Simulation summary

[r²SCAN] monoclinic Sc2Mo3Si4 [P21/c]: average Bader charge of Sc = 1.52 e, average Bader charge of Mo = 0.14 e, average Bader charge of Si = -0.87 e